Simulation summary

Calculations on a free-standing (001) film of 6 cation layers cut from tetragonal (P42/nmc) HfO2 (indexed on a 3.6 × 3.6 × 5.2 Å cell, with 3 H2O taken up on each face per 25 Å² cell) with PBEsol on r2SCAN+rVV10 geometries (remark: the same calculation in r2SCAN+rVV10 missed its lab check; the film left that phase as it relaxed, and what it became depends on the search) yield a total-energy change on adsorption per H₂O added to the pristine slab (negative if stabilizing) of -1.211 eV.